free pair of neutral boron and chlorine atoms, lowest electronic state found, head-on collision, by centre-of-mass energy by scalar-relativistic LDA (remark: not checked against measurements) => distance of closest approach (at 1000 eV) 0.2886 Å, distance of closest approach (at 3000 eV) 0.1615 Å
H interstitial near the amorphous HfO₂/amorphous In₃GaZn₂O₈ interface, 3.6 Å into the amorphous In3GaZn2O8 from interface 2, bonded to 1 O at charge +1, bonded to 1 In at charge -1, Fermi level at the VBM of amorphous In3GaZn2O8, against H2 molecules by HISS (remark: one site in one model; not checked against measurements) => formation energy (charge +1) -3.34 eV, formation energy (charge -1) 4.60 eV
2H-aluminum nitride, C at an interstitial site, charge +2, no free-carrier scattering, 1e20 defects/cm³ by HSE06 (partly with r2SCAN force constants) + T-matrix and Boltzmann transport (remark: the same calculation in r2SCAN missed its lab check on dopants that give free carriers; the defect's scattering is probably a little low; from a small supercell, whose images affect the defect strongly; rough, as a distortion around the defect is nearly unstable) => mean phonon-defect scattering rate from the force-constant change alone (2 THz) 6.3 ns⁻¹, mean phonon-defect scattering rate from the force-constant change alone (3 THz) 130 ns⁻¹, mean phonon-defect scattering rate from the force-constant change alone (4 THz) 120 ns⁻¹, mean phonon-defect scattering rate from the force-constant change alone (6 THz) 150 ns⁻¹, mean phonon-defect scattering rate from the force-constant change alone (8 THz) 150 ns⁻¹, mean phonon-defect scattering rate from the force-constant change alone (12 THz) 130 ns⁻¹
acetic acid adsorbed on TiN(111), with a full layer of NH in the places of the next N, coverage 1.08 per nm², intact by r2SCAN+rVV10 (remark: an idealized termination) => shortest hydrogen bond (O-H···N, from the adsorbate's H to the acceptor) 1.86 Å, largest change in O-H bond length on adsorption 0.032 Å, largest change in C-O bond length on adsorption -0.022 Å, largest change in C-H bond length on adsorption -0.006 Å
a-Si₃N₄ (4.3 NH₂/nm², 4.3 NH/nm²) after the reaction N-H* + MoOF₄ → N-MoOF₃* + HF, reaction MoOF3* + H2 → MoHOF2* + HF, 1.16 nm² cell, gas at 10 Pa by transition-state theory on HSE06-D3(BJ)//r2SCAN+rVV10 (remark: not checked against measurements; its edge-sharing tetrahedra may be unusually reactive; one patch of a glass that a learned potential made; the slab has a lower form; with estimated vibrations) => Arrhenius activation energy of desorption of the gaseous product (250 °C) 0.41 eV, log10 of the rate constant of desorption of the gaseous product in s⁻¹ (250 °C) 12.2
a-InGaZnO (In:Ga:Zn = 1:1:2), O atom (neighbours Ga at 1.90 Å (which has 4 O), Ga at 1.90 Å (4 O), Ga at 2.04 Å (4 O); 2.67 Å from the defect) at an O vacancy holding one H (charge -1; as H on metal; the missing O was bonded to 2 Ga and 1 Zn; nearest metals In at 1.8 Å, Zn at 2.1 Å, Ga at 2.7 Å, In at 3.0 Å and Ga at 3.1 Å) by LAK ΔSCF on r2SCAN geometries (remark: not checked against measurements; a learned potential made the glass; it may ionize in a larger cell; metals trap two of the electrons, and in HSE06 such forms are almost never as stable as charge +1; without the cell's charged background, about 0.2 eV higher per unit of positive charge) => core-level O 1s binding-energy shift (relative to its element's mean in the defect-free film) 0.45 eV
reaction RhCl(CO)2(g) → Rh(s) + 1/2 Cl2(g) + 2 CO(g) by optB88-vdW//rev-vdW-DF2 (remark: this method missed its lab check, putting depositions too far uphill) => electronic reaction energy 1.31 eV, reaction free energy with each gas at 1 bar (200 °C) 0.38 eV, reaction free energy with each gas at 1 bar (300 °C) 0.20 eV, reaction free energy with each gas at 1 bar (400 °C) 0.03 eV
reaction AlCpCl* → AlCl* + (Cp)* on Al/Ir-terminated IrAl(110) by rev-vdW-DF2 (remark: this method puts whole depositions too far uphill) => reaction energy (each species adsorbed separately) 0.22 eV
indium-doped SiGe (F-43m) with a dopant concentration of 3.7×10²⁰ atoms/cm³ (1.56% of the germanium replaced), ordered alloy, periodic array of neutral dopants, at the undoped r2SCAN lattice, no spin-orbit coupling by r2SCAN (remark: the same calculation in HSE06 missed its lab check) => calculated change in the band gap (undoped host with as many holes in jellium) 0.008 eV, optical effective mass (undoped host with as many holes in jellium) 0.299 m_e, unscreened plasma energy (undoped host with as many holes in jellium) 1.30 eV
otherwise H-covered 4H-SiC(0001), reaction C3H8(g) → CH(CH3)2* + H* (dissociative adsorption) at two neighbouring top atoms (bare Si and bare Si), 0.98 nm² cell by ωB97M-V//r2SCAN+rVV10 (remark: r2SCAN+rVV10 missed its lab check on barriers; a higher saddle may lie on the way; a spin crossing wasn't calculated; its electronic state is in doubt) => transition-state energy (relative to the separated reactants) 0.33 eV
amorphous In-Ga-Zn oxide (In:Ga:Zn = 2:1:2), O atom (bonded to 1 In, 1 Ga and 1 Zn at 1.89 to 2.10 Å), defect-free, quenched sample 2 by r2SCAN with semicore states (remark: such values missed their lab check; a learned potential made the glass) => quadrupole coupling C_Q of ¹⁷O 5.57 MHz
nickel monoaluminide [#221], vacancy-mediated migration of Mn, on Al's site, paired with a vacancy of Al by optB86b-vdW on r2SCAN geometries (remark: not checked against measurements; activation energies built on it missed their lab check) => migration barrier (in all three dimensions) 2.07 eV, top of the highest hop in which the guest moves (above the lowest guest-vacancy pair) 2.07 eV
alpha-aluminum oxide, Au substituting for Al, in its lowest form at each charge by HSE06 (remark: not checked against measurements) => transition level above valence band (0/-1) 3.70 eV, pressure coefficient of the transition level's height above the valence band (0/-1) 17 meV/GPa, pressure coefficient of the transition level's depth below the conduction band (0/-1) 35 meV/GPa
the gas-phase oxidative addition MoBr4 + H2 → MoH2Br4 by PW6B95-D3(BJ)//ωB97X-D3(BJ) (remark: the same calculation in ωB97M-V missed its lab check on activation energies; part of the path wasn't followed, so the barrier may be higher) => transition-state enthalpy at 298 K (relative to the separated reactants, singlet path) 172.8 kJ/mol
a-InGaZnO (In:Ga:Zn = 1:1:4), Zn atom (bonded to 3 O at 1.87 to 2.00 Å), defect-free, quenched sample 1 by r2SCAN with semicore states (remark: such values missed their lab check; a learned potential made the glass) => quadrupole coupling C_Q of ⁶⁷Zn 49.0 MHz
HfCl₄ on clean Re(0001), coverage 0.95 per nm², intact by r2SCAN+rVV10 => deformation energy of the surface 0.29 eV, deformation energy of the adsorbate 2.86 eV, interaction energy of the deformed adsorbate and surface -5.75 eV, nonlocal dispersion term of the adsorption energy -0.91 eV, zero-point energy change on adsorption 0.01 eV, highest harmonic wavenumber of the adsorbate 290 cm-1
pristine Mo(110), reaction C4H7O* + H2 → butanal + H* at a full inhibitor layer of butanal (bound by butanal → C4H7O* + ½ H2; 5.9 per nm²), 1.54 nm² cell, gas at 10 Pa by transition-state theory on r2SCAN+rVV10 (remark: this method missed its lab check on layers' densities and losses; a lower path may exist; the loss may only thin the layer; the reference surface relaxed to a lower form; the saddle may be that of another motion) => log10 of the net rate per site in s⁻¹, ignoring competing reactions (150 °C) -6.8, log10 of the net rate per site in s⁻¹, ignoring competing reactions (250 °C) -4.7, log10 of the net rate per site in s⁻¹, ignoring competing reactions (350 °C) -3.4, log10 of the net rate per site in s⁻¹, ignoring competing reactions (450 °C) -2.3
monoclinic gallium(III) oxide, C substituting for O, on the O site with 3 Ga neighbours at a mean 1.91 Å, net spin 0 μB at charge +2 and 1 μB at charge +1, in a metastable form at charge +1 by HSE06 (remark: one charge is never the lowest (negative U)) => mass-weighted displacement ΔQ between the charge states (+2/+1) 2.91 amu^½ Å, largest displacement of an atom between the charge states (+2/+1) 0.21 Å
Cl-covered Si(001)-2×1 with rebonded SB steps, reaction SiH2(g) + Cl* → SiH2Cl* (insertion in a surface bond) at a surface Si atom that is rebonded to a step, 4.73 nm² cell by r2SCAN+rVV10 (remark: not checked against measurements; a higher saddle may lie on the way) => activation barrier (from the adsorbed state) 1.26 eV
CHCCHO_ads on copper (111) by RPBE//rev-vdW-DF2 (remark: the same calculation in rev-vdW-DF2 missed its lab check) => adsorption energy (negative if bound) -0.70 eV, formation energy (against CH4(g), H2O(g) and H2(g)) 6.38 eV
O at the Cu/rock-salt TaN coincidence interface (Cu(111) ∥ TaN(111), Ta-terminated), one solute atom per 0.72 nm², matched at 13:9 surface cells, rotated by 13.9°, TaN strained by -2.3% and -2.3% by r2SCAN (remark: not checked against measurements; an idealized interface, with no sites tried inside the TaN; the partner has distorted; the conductor would break within itself first) => free-surface segregation energy from an interstitial site in bulk Cu (negative if bound) (solute on the Cu fracture surface) -1.89 eV
the gas-phase dissociation Zr(CH2tBu)Cl3⁻ → Zr(CH2tBu)Cl2⁻ + Cl by ωB97M-V//ωB97X-D3(BJ) (remark: not checked against measurements; a ground state's spin is unsure) => dissociation energy at 0 K 5.28 eV
gaseous BCl3(PMe3), name: trichloro(trimethylphosphine)boron by binary-encounter-Bethe (BEB) theory on Hartree-Fock orbitals with an ωB97M-V threshold (remark: not checked against measurements) => total electron-impact ionization cross section at 70 eV 22.6 Å², total electron-impact ionization cross section at 100 eV 21.8 Å², total electron-impact ionization cross section at 200 eV 17.0 Å², total electron-impact ionization cross section at 500 eV 9.76 Å², total electron-impact ionization cross section at 1000 eV 5.86 Å²
O-deficient, Gd-doped monoclinic ZrO₂ (P21/c), 12.5% of cation sites holding Gd and 3.12% of O sites empty for charge neutrality, clamped to the polar phase's (111) plane at +2% biaxial strain, in its own lowest orientation, one quasi-random Zr28Gd4O62 cell by r2SCAN+rVV10 (remark: not checked against measurements) => shortest edge of the pseudocubic cell 5.052 Å, middle edge of the pseudocubic cell 5.180 Å, longest edge of the pseudocubic cell 5.367 Å